Simulation summary

r2SCAN predicts that Ga5RhLa [P4/mmm] has an average DOS within approximately ±0.2 eV of the Fermi level of 0.299 states/eV per atom.
DD-r²SCANH predicts that 2H-SnS2 [P-3m1] (+1.2% shear strain between [0001] and [11-20]) has a calculated energy band gap of 2.5 eV. Measurements on SnS2 (P-3m1) find a band gap of 2.1 eV (n-type).
HSE06+D3(BJ) predicts that Nb2S [P4/nmm] (+3% axial strain along [110] at fixed cross-section) (remark: without LO-TO splitting) has a maximum zone-center phonon frequency (no LO-TO splitting) of 337 cm^-1.
LDA gives Nb2MoRu [Fm-3m] an enthalpy of formation of -0.2 eV atom⁻¹.